Simulation summary

Within r2SCAN, Y2NiSn3 (Cm) is found to have an enthalpy of formation of -0.60 eV per atom. tetragonal Ca2Ag6P5 (I4/mmm) was studied in r2SCAN, where its enthalpy of formation equals -0.34 eV per atom. rhombohedral ordered Sr1.5Ca0.5Au3Sn2 (R-3m) was studied in r2SCAN, where its enthalpy of formation equals -0.69 eV per atom. Within r2SCAN+rVV10, rhombohedral Ag6ThBr12 (R-3) is found to have an enthalpy of formation of -0.75 eV per atom.